Compound & Space group & Method & Remark & Result \\
\hline
BaCaTe₂ (barium calcium telluride) & R3m & r²SCAN+rVV10 shifted to the HSE06 gap & - & no(589 nm) 2.54; real part of the refractive index for E ∥ c at 589 nm 2.69 \\
ZrIrP (zirconium iridium phosphide) & Pnma & HSE & - & calculated electronic band gap Eg with SOC included 0.00 eV \\
Ti-V-Pt compound TiVPt₂ & P4/mmm & r²SCAN & - & mean Bader charge on titanium atoms 1.49 e; mean Bader charge on vanadium atoms 1.07 e; mean Bader charge on platinum atoms -1.28 e \\
TaFeCoIn & F-43m & r²SCAN with spin–orbit coupling & - & MAE per unit volume -1.15 MJ/m³; magnetic anisotropy ΔE -0.21 meV per magnetic atom \\
Zn₂PdF₆ (zinc palladium fluoride) & P-31m & r²SCAN & - & ΔE_hull 23 meV per atom; cohesive energy Ec 3.54 eV per atom; mass density 5.31 g/cm^3 \\
HfCoSi (hafnium cobalt silicide) & Pnma & r²SCAN & metallic, and in good metals electrons carry most of the heat & B/G 1.71; longitudinal wave speed cL 5.61 km s⁻¹; shear wave velocity 3.21 km s⁻¹; average sound velocity 3.57 km s⁻¹; θD 437 K; κ_min 1.1 W m⁻¹ K⁻¹ \\
Ba₃Ti₄O₉ (barium titanium oxide) & C2 & r²SCAN+U & - & Ti–O nearest-neighbor distance 1.96 Å; Ba–O nearest-neighbor distance 2.63 Å \\
PmSmY₂N₄ (promethium samarium yttrium nitride) & P2/m & r²SCAN & - & hole effective mass along the b axis 0.48 m_e; hole effective mass at 4° from the a* axis 0.51 m_e; hole mass 4° off the c-axis 0.52 m_e \\